First-principles data

Crystal & Space group & System & Functional & Result \\
\hline
KNaWO$_2$F$_4$ & P4/nmm & neutral O-site vacancy (V$_{O}$) (site 1 of 2), 36-atom supercell, elemental reference states & DFT-PBEsol & formation energy 3.89 eV \\
Hf$_3$AlN (hafnium aluminum nitride) & Cmcm & Ca on the Hf site (Ca$_{Hf}$) (14-fold site), x_Ca = 5.56% & hybrid DFT (HSE06) & density of states within about 0.4 eV of the Fermi level 0.382 states/eV per atom \\
Y5Ge3 & P63/mcm & - & DFT (LDA) & density of states within about 0.4 eV of the Fermi level 0.653 states/eV per atom \\
ZrPd2Cu & Pmmn & - & DFT-PBEsol & density of states within about 0.2 eV of the Fermi level 0.407 states/eV per atom; shear modulus (Hill average) 62.63 GPa; Young's modulus (Hill average) 168.1 GPa; Poisson's ratio (Hill average) 0.342; longitudinal speed of sound in a polycrystal 5.101 km/s; transverse speed of sound in a polycrystal 2.497 km/s \\